Computed values

compound & space group & theory & result \\
\hline
monoclinic ZrV2Pd4As4 & Pm & r²SCAN & total magnetic moment per atom 0.00 Bohr magnetons per atom \\
cubic Ce3CBi & Pm-3m & r²SCAN & imaginary part of the interband dielectric function at 0.5 eV 27; imaginary part of the interband dielectric function at 0.75 eV 37; imaginary part of the interband dielectric function at 1 eV 27; imaginary part of the interband dielectric function at 1.25 eV 15; imaginary part of the interband dielectric function at 1.5 eV 10; imaginary part of the interband dielectric function at 2 eV 8.3 \\